DFT results

We ran HSE on trigonal InGa₅PSb₅ (P3m1, no. 156) and found that its V/N is 28.4 A^3/atom.
When monoclinic La₄C₄SO₃ (Cm, no. 8) is calculated with GGA-PBEsol, the Debye temperature derived from elastic moduli is 212.5 K.